Calculated properties

## Rh(100) with adsorbed AlF3
r²SCAN+rVV10//rev-vdW-DF2 results
remark: the same calculation in rev-vdW-DF2 missed its lab check
adsorption energy ΔE_ads (exothermic negative): -1.73 eV
formation energy, ΔE_form, using solid Al, HF gas and H2 gas as references: -5.52 eV